monoclinic ordered In0.5Ga0.5As0.5Sb0.5 (Cm, #8), neutral In antisite on the Ga site (InGa) (site 1 of 3), 36-atom cell, from the pure elements
functional: LDA
remark: doubtful: it includes the strain energy of another functional's geometry
energy of formation: 0.04 eV

Y3MoC3 (Cmcm), neutral Y-on-Mo antisite, 28-atom cell, from the pure elements
functional: r2SCAN
energy of formation: 2.39 eV

hexagonal Ni6In2BiSb (P-6m2, #187), neutral In vacancy defect (VIn), 30-atom cell, from the pure elements
functional: PBEsol
remark: doubtful
energy of formation: 2.99 eV

hexagonal Y8CoIn3 (P63mc, #186), neutral O at an interstitial site (O(i)), 24-atom cell, from the pure elements
functional: r2SCAN+rVV10
remark: doubtful: it includes the strain energy of another functional's geometry
energy of formation: -4.51 eV

monoclinic MnCoNi6 (C2/m, #12), neutral O at an interstitial site (O(i)), 32-atom cell, from the pure elements
functional: r2SCAN
energy of formation: -0.27 eV

V3SiC (Pnma), neutral Si vacancy, 40-atom cell, from the pure elements
functional: r2SCAN
energy of formation: 3.60 eV

tetragonal CaPdIn5 (P4/mmm, #123), neutral In vacancy defect (VIn) (12-fold site), 28-atom cell, from the pure elements
functional: r2SCAN+SOC
remark: doubtful: it includes the strain energy of another functional's geometry
energy of formation: 0.98 eV

hexagonal Mg6CoSn2 (P-62m, #189), neutral native Sn interstitial (Sn(i)), 27-atom cell, from the pure elements
functional: PBEsol
remark: doubtful
energy of formation: 0.68 eV

tetragonal UPS (P4/nmm, #129), neutral P antisite on the S site (PS), 24-atom cell, from the pure elements
functional: r2SCAN
remark: doubtful: it includes the strain energy of another functional's geometry
energy of formation: 1.49 eV

Rb2Mo3As3 (P-6m2), neutral Mo vacancy (site 2 of 2), 32-atom cell, from the pure elements
functional: N12
remark: doubtful: it includes the strain energy of another functional's geometry
energy of formation: 2.32 eV

trigonal Cs2PbF6 (P-3m1, #164), neutral native Pb interstitial (Pb(i)), 27-atom cell, from the pure elements
functional: r2SCAN+rVV10
energy of formation: -0.87 eV

Pt12Pd3Ga (P4/mmm), neutral Pt vacancy (site 3 of 5), 32-atom cell, from the pure elements
functional: MS1
remark: doubtful: it includes the strain energy of another functional's geometry
energy of formation: 1.45 eV